Calculated properties

Crystal; Symmetry; Case; Functional; Result
N3 O1 S1 Ti4; Cm, no. 8; +0.8% biaxial strain in the (001) plane; r²SCAN; "cell parameter a 10.15 Å; lattice parameter b 3.024 Å; c-axis lattice parameter 7.891 Å; ρ 4.338 g/cm3; nearest-neighbor distance averaged over all atoms 2.062 Å; minimum distance from N to its nearest neighbors 1.996 Å"
ordered Cd0.75Zn0.25S; R-3m, no. 166; -; r²SCAN; "cell parameter a 3.785 Å; c-axis lattice parameter 37.33 Å; ρ 5.711 g/cm3; nearest-neighbor distance averaged over all atoms 2.663 Å; minimum distance from Zn to its nearest neighbors 2.586 Å; longest center-to-vertex distance in the Zn coordination polyhedron 2.586 Å"
Br2 Fe1 I2 Li1; C2, no. 5; +1.5% biaxial strain in the (001) plane; HSE06; "cell parameter a 9.271 Å; lattice parameter b 11.38 Å; c-axis lattice parameter 6.389 Å; ρ 3.279 g/cm3; nearest-neighbor distance averaged over all atoms 2.457 Å; minimum distance from I to its nearest neighbors 2.552 Å"
Mg4GaSn5; P4/mmm; +3% uniaxial strain along [110]; r²SCAN; "cell parameter a 3.358 Å; c-axis lattice parameter 20.81 Å; ρ 5.387 g/cm3; nearest-neighbor distance averaged over all atoms 3.111 Å; minimum distance from Ga to its nearest neighbors 3.111 Å; longest center-to-vertex distance in the Ga coordination polyhedron 3.358 Å"